Calculated properties

With HSE06 hybrid DFT, we obtain for orthorhombic TiTaAl2 (space group Cmmm) a formation energy of -0.39 eV per atom.